Simulation summary

## GeSb2Te4 in R3m, Ti substituting for Sb (site 1 of 2), 1 in 8
rVV10 results
total spin moment per cell: 1 μ_B
highest spin moment of any atom: 0.887 μ_B

## MgPd₅Bi in P4/mmm, neutral Vac_Pd (10-fold site), cell size N_atoms = 28
r2SCAN results
density of states within about 0.4 eV of the Fermi energy: 0.437 states/eV per atom

## Ga₄Al₄Te₃Se₅ in P3m1
DSH results
theoretical maximum gap around the Fermi energy: 1.603 eV
theoretical HOMO-LUMO energy gap ΔEHL: 1.603 eV

## Mg2ZrRh in P4mm, (110) surface, 4.6 Å film
HSE06 results
density of states within about 0.2 eV of the Fermi energy: 0.531 states/eV per atom

## La3CoGa3Ge2 in P-62m, (10-10) surface, 18.6 Å film
r2SCAN results
density of states within about 0.2 eV of the Fermi energy: 0.360 states/eV per atom
spin polarization ratio near the Fermi energy: 24.25 %
highest spin moment of any atom: 0.988 μ_B

## Ag9Cu in P4/mmm
PBEsol results
cell volume per atom: 16.1 A^3/atom

## Mg₃Pt₃Zn₂ in P6₃/mcm, Ga_Zn, 1 out of 8
r2SCAN results
remark: doubtful
substitutional energy: -0.09 eV

## Ti2GaC in R-3m, (11-20) surface, 7.6 Å film
LDA results
density of states within about 0.2 eV of the Fermi energy: 0.746 states/eV per atom